Computed values

Formula, Case, Theory, Remark, Oxygen-17 quadrupolar coupling C_Q [MHz]
"In-Ga-Zn oxide (amorphous, 1:4:1 metal atomic ratio)", "O atom (bonded to 3 Ga; 1.90 Å from the defect) at interstitial H (charge -1; as a hydroxyl; nearest metals Ga at 2.4 Å, Ga at 2.5 Å, Ga at 2.6 Å, Ga at 3.0 Å and In at 3.1 Å)", LAK on r²SCAN geometries, "such values missed their lab check; a learned potential made the glass; metals trap two of the electrons, and in HSE06 such forms are almost never as stable as charge +1", 3.96